Computed values

tetragonal FrMg4P3 (P4/mmm) by HSE06 => calculated band gap 2.00 eV
rhombohedral AgMg6Pt (R-3m) by r²SCAN => absorption of a small sphere in water (400 to 700 nm) 15 μm²/μm³, absorption of a small sphere in water (700 to 1350 nm) 5.5 μm²/μm³
rhombohedral Br8CaK3Tl3 (R-3m) by r2SCAN+rVV10 => distance to the next valence band 0.09 eV
tetragonal Al2GaSc3 (P4/mmm) by r²SCAN => nearest neighbours (Sc–Ga) 2.89 Å, nearest neighbours (Sc–Al) 2.91 Å